Simulation summary

crystal, case, theory, remark, ¹⁷O C_Q [MHz]
amorphous InGaZnO4, "O atom (bonded to 3 In and 1 Zn at 2.13 to 2.18 Å), defect-free, quenched sample 1", HSE06 on r²SCAN geometries, such values missed their lab check; a learned potential made the glass, 2.70